First-principles data

Formula; System; Method; Remark; Density of atomic contacts across the interface between film-side Hf and electrode-side Rh [per nm²]; min. contact length (film Hf to electrode Rh) [Å]; Mean interfacial bond length between film Hf and electrode Rh [Å]
a shorted capacitor of polar (Pca21) Hf0.5Zr0.5O2 (111) between Rh(111) electrodes; 6 cation planes thick, ordered alloy, fcc Rh strained to fit the film, abrupt single-domain model, polarization counted from cubic fluorite, with 1 O added for each outermost cation at its top interface, polarized toward the top interface, at the interface that the polarization points toward; r2SCAN+rVV10; not checked against measurements; 8.8; 3.67; 3.73